First-principles data

Task: estimate the HSE06 hybrid DFT result for LiBaCl₃ (Cmcm).
Answer: calculated least direct gap 6.30 eV